Simulation summary

At the LAK ΔSCF on r2SCAN geometries level, a Zn atom (with a share of the trapped electrons; neighbours O at 1.96, 2.00 and 2.18 Å; nearest metal Zn at 2.55 Å; 4.4 Å from the defect) at an O vacancy holding one H (charge -1; as H on metal; the missing O was bonded to 1 In, 2 Ga and 1 Zn; nearest metals Ga at 1.8 Å, Ga at 2.1 Å, In at 2.3 Å, Zn at 2.4 Å and In at 3.7 Å) in InGaZnO4 (amorphous) (remark: not checked against measurements; a learned potential made the glass; metals trap two of the electrons, and in HSE06 such forms are almost never as stable as charge +1; without the cell's charged background, about 0.2 eV higher per unit of positive charge) shows a Zn 2p binding energy relative to the average for zinc in the defect-free film of -0.08 eV.